First-principles data

1. monoclinic HfO2 (P21/c), Ag on Hf's site, charge +2, spin 1/2, about C1 symmetry, nucleus: Hf with 7 O at 2.02 to 2.24 Å, 2.15 Å from the atom with the most spin: r²SCAN on HSE06 geometries (remark: the isotropic part lacks core polarization) Hf-177 isotropic HFCC -17.9 MHz, axial part (A∥ − A$_{iso}$)/2 of the ¹⁷⁷Hf hyperfine tensor 0.45 MHz
2. an O vacancy near the interface of HfSiO4 on Si(001), 1.2 Å into the amorphous HfSiO4 from interface 2, the lower (001) face of Si against HfSiO4, at a site bonded to 1 Hf + 1 Si: hybrid DFT (HSE06) (remark: one site in one model; not converged with the cell's size; a lower structure may be missing; this method missed its lab check) effective electron correlation energy, U_eff, of the defect in charge state +1 -0.33 eV
3. 3-atom bismuth cluster supported on clean CoSi$_2$(111) with Si-Co-Si trilayer termination, lowest-energy structure found, unreacted with the surface: RPBE (remark: the same calculation in r2SCAN+rVV10 missed its lab check; a larger cell may hold a lower, longer shape) E$_b$ = [n E$_{adatom}$/slab − E$_{cluster}$/slab − (n − 1) E$_{slab}$]/n -0.20 eV, E$_{detach}$ (one atom to an isolated adatom) 0.08 eV, E$_b$ = (E$_{slab}$ + n E$_{atom}$ − E$_{cluster}$/slab)/n 2.92 eV
4. a-GaZnO (Ga:Zn = 1:1), O atom (of a hydroxyl; neighbours Ga at 1.89 Å (which has 4 O), Ga at 2.15 Å (5 O); H at 0.999 Å; 1.0 Å from the defect) at interstitial H (charge +1; as a hydroxyl; nearest metals Ga at 2.4 Å, Zn at 2.6 Å, Zn at 2.6 Å, Ga at 2.6 Å and Zn at 2.7 Å), broadening = 1 eV, energy calibrated to expt. ZnO peak: r²SCAN with half a core hole (remark: such values missed their lab check; a learned potential made the glass) onset energy of the oxygen K-edge NEXAFS spectrum at the 0.25 Mb level 533.19 eV, normalized first moment of the O K-edge XAS spectrum over 528–548 eV 540.31 eV, E$_{peak}$ (O K-edge XAS, peak 1 of 2) 536.3 eV, O K-edge absorption peak energy (2nd of 2 peaks) 540.9 eV
5. a-TiSi$_2$O$_6$, one CO2 molecule: transition-state theory on PBE0-D3(BJ) on r²SCAN+rVV10 geometries (remark: not checked against measurements; a learned potential made the glass; for the intact gas, which may also react with the glass; uncertain by an order of magnitude or more; a real film may be far more permeable; in some cells counted from a lower form of the glass) log10 P (P in mol m⁻¹ s⁻¹ Pa⁻¹, dilute gas, 200 °C, median of 5 cells) -27.8, log10 P (P in mol m⁻¹ s⁻¹ Pa⁻¹, dilute gas, 400 °C, median of 5 cells) -24.3, log10 P (P in mol m⁻¹ s⁻¹ Pa⁻¹, dilute gas, 900 °C, median of 5 cells) -20.6
6. MFM capacitor at V = 0 (film: Pca21 Hf$_{0.5}$Zr$_{0.5}$O$_2$ (001), both electrodes: IrO$_2$ (100) with O termination), 8 cation planes thick, ordered alloy, rutile IrO2 strained to fit the film, abrupt single-domain model, polarization counted from cubic fluorite, with 1/2 N added for each outermost cation at its top interface, polarized away from the top interface, planes counted from the interface that the polarization points away from: r²SCAN+rVV10 (remark: not checked against measurements; an electrode reconstructed) average Bader charge of the cations in cation plane 7 2.66 e, average Bader charge of the cations in cation plane 8 2.62 e
7. β-Ga$_2$O$_3$ (C2/m), nitrogen at the oxygen position neighboring an oxygen vacancy, on O bonded to 4 Ga at 2.01 Å on average and O bonded to 4 Ga at 2.01 Å on average, magnetization 1 μB per cell at charge +2 and 0 μB per cell at charge +1, not the lowest-energy form at charge +2: DD-r²SCAN (remark: such values missed their lab check) relaxation energy in charge state +2, from the equilibrium geometry of charge state +1 1.51 eV, Huang–Rhys factor on the q = +2 potential energy surface, starting from the q = +1 structure 43, effective mode energy in charge state +2, one-dimensional +2/+1 configuration coordinate 31 meV, relaxation energy in charge state +1, from the equilibrium geometry of charge state +2 1.69 eV, Huang–Rhys factor on the q = +1 potential energy surface, starting from the q = +2 structure 38, effective mode energy in charge state +1, one-dimensional +2/+1 configuration coordinate 41 meV
8. a 4-atom Mg cluster on Cu(100), lowest form found, unreacted with the surface: DFT (PBEsol) (remark: the same calculation in r2SCAN+rVV10 missed its lab check) E$_b$ = [n E$_{adatom}$/slab − E$_{cluster}$/slab − (n − 1) E$_{slab}$]/n 0.08 eV, per-atom energy with the bulk metal as zero -0.33 eV, E$_b$ = (E$_{slab}$ + n E$_{atom}$ − E$_{cluster}$/slab)/n 2.05 eV, energy cost of dividing into two surface-bound clusters with 2 and 2 atoms 0.09 eV
9. Ru(0001), with a quarter layer of O in hcp hollows (2×2), recoil ejection of Ru from the surface, 0 K, 1.01 nm² cell, one trajectory: Ru kicked outward along the normal with 8.108 eV, 9 Ru-Ru bonds to the surface, 1.23 Å below the topmost atom: r²SCAN molecular dynamics increase in potential energy at t = 142.87 fs 6.96 eV, increase in potential energy at t = 181.87 fs 7.17 eV
10. single interstitial La atom in a-GeO$_2$, q = 0, average of the lowest-energy sites of the cells: HSE06 on r²SCAN geometries (remark: not checked against measurements; a learned potential made the glass; charge or spin leaves the guest in some cells) solution energy referenced to the isolated La atom -8.42 eV
11. substrate-free ZrO$_2$ film 6 cation layers thick, cut parallel to the ($\bar{1}$11) plane of the monoclinic P21/c crystal, bare, defects per 44 Å²: 2 In on Zr and 1 V_O, dopant position: cation layer 2 (surface = 1): r²SCAN+rVV10 (remark: not checked against measurements; includes a move of the O vacancy to the surface) ECN_av(In) 6.45, mean indium bond length ⟨d⟩ 2.216 Å, average net Bader charge per In atom 2.00 e, min. In–In pair distance 3.36 Å, shortest In–V_O distance 4.74 Å, average change in the vectors between bonded atoms far from any dopant 0.06 Å
12. adlayer of N(CH$_3$)$_2$ on Al/Cu-terminated θ-CuAl$_2$(101), slab cell with a surface area of 1.41 nm²: optB88-vdW//rev-vdW-DF2 (remark: not checked against measurements) integral formation energy per adsorbate at 0.7 nm⁻² coverage, vs. CH$_4$(g), NH$_3$(g) and H$_2$(g) 0.70 eV, integral formation energy per adsorbate at 1.4 nm⁻² coverage, vs. CH$_4$(g), NH$_3$(g) and H$_2$(g) 0.72 eV, integral formation energy per adsorbate at 2.1 nm⁻² coverage, vs. CH$_4$(g), NH$_3$(g) and H$_2$(g) 0.77 eV, integral formation energy per adsorbate at 2.8 nm⁻² coverage, vs. CH$_4$(g), NH$_3$(g) and H$_2$(g) 0.80 eV, integral formation energy per adsorbate at 3.6 nm⁻² coverage, vs. CH$_4$(g), NH$_3$(g) and H$_2$(g) 0.88 eV, integral formation energy per adsorbate at 4.3 nm⁻² coverage, vs. CH$_4$(g), NH$_3$(g) and H$_2$(g) 0.95 eV